| crystal | theory | shortest interatomic distance across the interface [Å] | interface dipole potential [eV] |
|---|---|---|---|
| Li(111) (Im-3m)/RuGa2(001) (Fddd) interface, lattice match 2 | r2SCAN+rVV10 | 2.57 | -1.63 |
| NbSe2(0001) (P63/mmc)/RuSb2(110) (Pnnm) interface | r2SCAN+rVV10 | 2.71 | 1.37 |
| Na(110) (Im-3m)/HfO2(111) (P21/c) interface | r2SCAN+rVV10 | 2.21 | -0.201 |
| Ta5B6(111) (Cmmm)/SrCuAs(10-10) (P63/mmc) interface | r2SCAN+rVV10 | 1.96 | 0.924 |
| I-43d Cu15Si4(110) on R-3c GaF3(10-14) | r2SCAN+rVV10 | 1.99 | -2.38 |
| CoAl(100) (Pm-3m)/SrBi2Ta2O9(100) (Cmc21) interface | r2SCAN+rVV10 | 1.84 | -1.35 |
| Cu(110) (Fm-3m)/CdSe(110) (F-43m) interface | r2SCAN+rVV10 | 2.46 | -0.0368 |
| MgPd(110) (Pm-3m)/ZrO2(111) (Fm-3m) interface | r2SCAN+rVV10 | 2.03 | 0.351 |